First-principles data

[SevenNet-0 (machine-learned potential)] NiTi (space group Cmcm, no. 63): enthalpy of formation = -0.44 eV atom⁻¹ [measured: NiTi (CsCl type, Pm-3m): formation enthalpy -15.9 kcal/mol (298 K)]
[PBEsol+SOC] AlFeCe3S7 (space group P63, no. 173): density of states within about 0.4 eV of the Fermi energy = 1.933 states/eV per atom, maximum local spin moment = 2.159 μB, largest orbital moment magnitude on any atom = 0.608 μB
[HISS+SOC] LaTa4O12 (space group Im-3m): density of states within about 0.4 eV of the Fermi energy = 0.268 states/eV per atom
[r2SCAN meta-GGA] AlCa2Si(010) slab (space group Amm2, no. 38), 6.6 Å slab: ⟨dNN⟩ = 2.791 Å, extent of the slab's atomic coordinates along the surface normal = 4.626 Å, shortest interatomic distance d_min = 2.463 Å
[PBEsol+DMFT] SnCr2Ag2S6(110) slab (space group C2/m, no. 12), 10.3 Å slab: maximum dynamically screened moment of a d shell in the paramagnetic state = 3.092 μB, highest instantaneous on-site magnetic moment of the d electrons = 3.312 μB
[GGA-PBEsol] Ca2Pt3ZnSi4 (space group P-4m2), neutral Zn-on-Si antisite (site 3 of 3), 40-atom cell, from the pure elements: E_form = 0.76 eV
[GGA-PBEsol] Co5Te6, slab cut parallel to the (10-11) plane, approx. thickness 11 Å, Se instead of the outermost Te: calculated band-gap energy = 0.00 eV
[GGA-PBEsol] Zn2Cd4S3Te3 (space group P3m1, no. 156), neutral O_{i}, 36-atom simulation cell, with respect to the elemental phases: E_form = -0.26 eV
[LDA+U+SOC] 1T-NiLi2O2(0001) slab, 14.8 Å slab: maximum local spin moment = 1.678 μB, largest orbital moment magnitude on any atom = 0.216 μB
[HISS] InZnPt, slab cut parallel to the (110) plane, approx. thickness 11 Å, Ga instead of the outermost In: calculated band-gap energy = 0.00 eV
[r2SCAN meta-GGA] Ge5Si (space group P21, no. 4), Sn_{Ge} (site 2 of 5), sublattice concentration 1/20: substitution energy E_sub = 0.41 eV
[r2SCAN meta-GGA] ZnV4GeC2 (space group P-6m2, no. 187), S_{C}, sublattice concentration 1/8: a-axis lattice constant = 3.001 Å, c = 12.47 Å, average distance from the dopant site to its 6 nearest neighbors = 2.178 Å, change in average atomic volume = 2.884 %